First-principles data

## otherwise clean (110)-oriented GaP surface, reaction In(CH3)2* → InCH3* + CH3* (decomposition of an adsorbed fragment; the group's CH3 moves to a surface Ga atom that is three or more bonds from its site, and its In atom bonds to a surface Ga atom that is three or more bonds from its site) at two bonded surface atoms (Ga-CH3 and P-In(CH3)2), 1.25 nm² slab cell
r2SCAN+rVV10 results
length of the new C-Ga bond in the product: 1.98 Å
In-Ga distance in the product between the atoms that were meant to bond: 3.33 Å